- cesium hexafluorostannate (Cs$_2$SnF$_6$) (Fm$\bar{3}$m): r2SCAN+D3(BJ)-ATM ΔH$_f$ -3.02 eV per atom
- Sr2ZrTiO6 (P4/mmm): DFT (PBEsol) ΔH$_f$ -3.28 eV per atom
- Pd4PbSi (Pmmn): DFT (PBE) ΔH$_f$ -0.35 eV per atom
- NaAgO (F-43m): SevenNet-0 (machine-learned potential) ΔH$_f$ -0.55 eV per atom